[r2SCAN+rVV10] hydrogenated amorphous silicon carbide (SiC:H) with 42% H (modelled as Si40C44H60), reaction Si-H + HBr → Si-Br + H2 of one molecule with one Si-H bond, at one 1.5 Å bond picked for a low transition state, with the attacked Si bonded to 1 H and 3 C, and the leaving H to 1 Si, with the molecule beside it, before it reacts (remark: the glass is a bond-switching model): distance from the attacked Si to the leaving H = 1.53 Å, distance from the attacked Si to the molecule's Br = 3.82 Å, distance from the molecule's Br to the transferred H = 1.47 Å, distance from the leaving H to the transferred H = 1.43 Å
[r2SCAN+rVV10] silicon (amorphous, hydrogenated, 10 at.% H, cell formula H12Si108), reaction Si-H + HCl → Si-Cl + H2 of one molecule with one Si-H bond, at one 1.49 Å bond picked as typical, with the attacked Si bonded to 2 H and 2 Si, and the leaving H to 1 Si, with the molecule beside it, before it reacts (remark: a learned potential made the glass): distance from the attacked Si to the leaving H = 1.54 Å, distance from the attacked Si to the molecule's Cl = 3.30 Å, distance from the molecule's Cl to the transferred H = 1.40 Å, distance from the leaving H to the transferred H = 1.09 Å
[r2SCAN+rVV10] non-crystalline SiCN hydrogenated to 21 at.% H (cell formula Si46N32C26H28), reaction Si-H + H2 → Si-H + H2 of one molecule with one Si-H bond, at one 1.49 Å bond picked as typical, with the attacked Si bonded to 1 H, 2 N and 1 C, and the leaving H to 1 Si, with the molecule beside it, before it reacts (remark: the glass is a bond-switching model): distance from the attacked Si to the leaving H = 1.49 Å, distance from the attacked Si to the molecule's attacking H = 4.44 Å, distance from the molecule's attacking H to the transferred H = 0.75 Å, distance from the leaving H to the transferred H = 2.98 Å